AgPdHf (space group Cmcm) was studied in DFT-r2SCAN, where its Hf–Pd nearest-neighbor distance equals 2.75 Å and its shortest Ag–Ag bond length equals 2.77 Å.
Within DFT-r2SCAN, ZnIrNi2 (space group Pmm2) is found to have a Ni–Ir nearest-neighbor distance of 2.52 Å and a Ni–Zn nearest-neighbor distance of 2.53 Å.
Fe16Zr6Si7 (space group I4/mmm) was studied in DFT-r2SCAN, where its Fe–Si nearest-neighbor distance equals 2.38 Å and its Zr–Fe nearest-neighbor distance equals 2.84 Å.
Within DFT-r2SCAN, In3PdSc3Ge2 (space group P-62m) is found to have an In–Ge nearest-neighbor distance of 2.71 Å, a Pd–In nearest-neighbor distance of 2.72 Å and a Sc–Pd nearest-neighbor distance of 2.92 Å.
Within r2SCAN+rVV10, Y6SiAs2Te3 (space group C2/m) is found to have an Y–Si nearest-neighbor distance of 2.83 Å, an Y–As nearest-neighbor distance of 2.87 Å and an Y–Te nearest-neighbor distance of 3.11 Å.
Within DFT-r2SCAN, ordered YGa0.5Al1.5 (space group Pmm2) is found to have a Ga–Al nearest-neighbor distance of 2.55 Å, a shortest Al–Al bond length of 2.58 Å, an Y–Al nearest-neighbor distance of 3.13 Å and an Y–Ga nearest-neighbor distance of 3.14 Å.
Within DFT-r2SCAN, calcium titanium sulfide (space group P1) is found to have a Ti–S nearest-neighbor distance of 2.22 Å and a Ca–S nearest-neighbor distance of 2.81 Å.
Fe3O10Te3Cl (space group P21/c) was studied in r2SCAN+U, where its Te–O nearest-neighbor distance equals 1.83 Å, its Fe–O nearest-neighbor distance equals 1.94 Å and its Te–Cl nearest-neighbor distance equals 2.86 Å.